First-principles data

BiO2(100) slab (C2/c, no. 15) by DFT (r2SCAN) => γ_surf 0.67 J/m²
Bi2SiSe4 (R3m), (11-20) surface by r2SCAN+rVV10 => γ_surf 0.49 J/m²
CaLaCrTiO6(001) slab (P2_1, no. 4) by r2SCAN+U => γ_surf 1.32 J/m²
MgAg5Al2(103) slab (Immm, no. 71) by DFT (r2SCAN) => γ_surf 0.67 J/m²